| Formula | Space group | Case | Method | Result |
|---|---|---|---|---|
| ordered Hf0.5Zr0.5O2 | Cmmm, No. 65 | W_Hf center | hybrid DFT (HSE06) | shortest W–O separation, defect charge -1 2.11 Å; W displacement from the ideal lattice site, charge state -1 0.00 Å |
| ZrO2 | P42/nmc, No. 137 | W_Zr center | hybrid DFT (HSE06) | shortest W–O separation, defect charge +2 1.82 Å; W displacement from the ideal lattice site, charge state +2 0.21 Å; shortest W–O separation, defect charge +1 1.86 Å; W displacement from the ideal lattice site, charge state +1 0.18 Å; shortest W–O separation, defect charge 0 2.02 Å; W displacement from the ideal lattice site, charge state 0 0.00 Å |
| sinoite (Si2ON2) | - | W_Si center | DD-RSH-CAM | shortest W–O separation, defect charge +2 1.78 Å; W displacement from the ideal lattice site, charge state +2 0.06 Å; shortest W–O separation, defect charge +1 1.81 Å; W displacement from the ideal lattice site, charge state +1 0.13 Å; shortest W–O separation, defect charge 0 1.84 Å; W displacement from the ideal lattice site, charge state 0 0.23 Å |